{"compound": "OH-terminated amorphous SiO2 (4.1 OH nm⁻²)", "system": "reaction O-H* + MoO2Cl2 → O-MoO2Cl* + HCl at a full inhibitor layer of dichlorodimethylsilane (bound by SiMe2Cl2 + H* → SiC2H6Cl* + HCl; 2.8 per nm²), less one molecule per cell,, 1.45 nm² cell", "method": "rev-vdW-DF2//r2SCAN+rVV10", "remark": "not checked against measurements; one patch of a glass that a learned potential made; the slab has a lower form", "transition-state level, with the zero of energy at the separated reactants [eV]": 0.37, "activation barrier relative to the adsorbed state [eV]": 0.88, "ΔE, separated reactants → adsorbed products [eV]": -0.09, "reaction energy from the separated reactants to the separated products [eV]": 0.07}
{"compound": "Ru (0001), bare", "system": "reaction RuO4 → RuO3* + O* at a full inhibitor layer of methanesulfonic acid (bound by MeSO3H → CH3SO3* + ½ H2; 5.7 per nm²), 1.57 nm² cell", "method": "r2SCAN+rVV10", "remark": "not checked against measurements; includes a rearrangement of the surface; the inhibitors move aside, over an unknown barrier; the top may be a constrained point on the way into the layer", "transition-state level, with the zero of energy at the separated reactants [eV]": 0.41, "change in transition-state energy on inhibition, inhibited minus uninhibited, most favourable site on each surface [eV]": 5.67}
{"compound": "OH-terminated amorphous Al2O3 (7.2 OH nm⁻²)", "system": "reaction Mo(MeCp)(CO)2(NO) → Mo(MeCp)(CO)(NO)* + CO (Mo(MeCp)(CO)2(NO) = dicarbonyl(methylcyclopentadienyl)(nitrosyl)molybdenum) at a full inhibitor layer of acetylacetone (enol) (bound by Hacac + OH* → C5H7O2* + H2O; 3.6 per nm²), 1.11 nm² cell", "method": "r2SCAN+rVV10", "remark": "not checked against measurements; a surface atom is drawn up, over an unknown barrier; an unconfirmed saddle; one patch of a glass that a learned potential made; the slab has a lower form", "transition-state level, with the zero of energy at the separated reactants [eV]": 1.90, "activation barrier relative to the adsorbed state [eV]": 2.54, "change in transition-state energy on inhibition, inhibited minus uninhibited, most favourable site on each surface [eV]": 1.80}
{"compound": "amorphous Si3N4 film surface with NH2 and NH site densities of 4.3 and 4.3 nm⁻², respectively", "system": "reaction Mo(CO)6 → Mo(CO)5* + CO at a full inhibitor layer of hexafluoroacetylacetone (enol) (bound by Hhfac + NH2* → C5HO2F6* + NH3; 1.7 per nm²), less one molecule per cell,, 1.16 nm² cell", "method": "rev-vdW-DF2//r2SCAN+rVV10", "remark": "not checked against measurements; its edge-sharing tetrahedra may be unusually reactive; one patch of a glass that a learned potential made; the slab has a lower form", "transition-state level, with the zero of energy at the separated reactants [eV]": 1.08, "activation barrier relative to the adsorbed state [eV]": 1.64, "change in transition-state energy on inhibition, inhibited minus uninhibited, most favourable site on each surface [eV]": 0.41, "ΔE, separated reactants → adsorbed products [eV]": 0.40, "reaction energy from the separated reactants to the separated products [eV]": 0.54}
{"compound": "bare W(110)", "system": "reaction HfCl4 → HfCl3* + Cl* at a full inhibitor layer of butylphosphonic acid (bound by BuPO3H2 → PC4H10O3* + ½ H2; 5.4 per nm²), less one molecule per cell,, 1.48 nm² cell", "method": "rev-vdW-DF2//r2SCAN+rVV10", "remark": "not checked against measurements; the inhibitors move aside, over an unknown barrier; the reference layer relaxed to a lower form; the top may be a constrained point on the way into the layer", "transition-state level, with the zero of energy at the separated reactants [eV]": 0.72, "change in transition-state energy on inhibition, inhibited minus uninhibited, most favourable site on each surface [eV]": 3.34}
{"compound": "OH-terminated amorphous HfO2 (6.7 OH nm⁻²)", "system": "reaction O-[C5H13O2Si]* + Ru(EtCp)2 → O-Ru(EtCp)* + [C5H13O2Si]EtCp* (Ru(EtCp)2 = bis(ethylcyclopentadienyl)ruthenium) at a full inhibitor layer of trimethoxy(propyl)silane (bound by Si(nPr)(OMe)3 + H* → SiC5H13O2* + CH4O; 2.5 per nm²), less one molecule per cell,, 1.19 nm² cell", "method": "rev-vdW-DF2//r2SCAN+rVV10", "remark": "not checked against measurements; from a constrained structure, not a true saddle; one patch of a glass that a learned potential made", "transition-state level, with the zero of energy at the separated reactants [eV]": 4.71, "activation barrier relative to the adsorbed state [eV]": 5.61}
{"compound": "clean TiN(100)", "system": "reaction [C5H7O2]* + WF6 → F* + [C5H7O2]WF5* at a full inhibitor layer of acetylacetone (enol) (bound by Hacac → C5H7O2* + ½ H2; 3.4 per nm²), less one molecule per cell,, 1.78 nm² cell", "method": "optB88-vdW//r2SCAN+rVV10", "remark": "not checked against measurements; from a constrained structure, not a true saddle", "transition-state level, with the zero of energy at the separated reactants [eV]": -0.50}
{"compound": "Cu (111), bare", "system": "reaction [C2H5O]* + Hf(OtBu)4 → OtBu* + [C2H5O]Hf(OtBu)3 (Hf(OtBu)4 = tetrakis(tert-butoxo)hafnium) at a full inhibitor layer of ethanol (bound by EtOH → C2H5O* + ½ H2; 4.7 per nm²), less one molecule per cell,, 1.48 nm² cell", "method": "optB88-vdW//r2SCAN+rVV10", "remark": "not checked against measurements; from a constrained structure, not a true saddle", "transition-state level, with the zero of energy at the separated reactants [eV]": -0.10, "activation barrier relative to the adsorbed state [eV]": 1.15}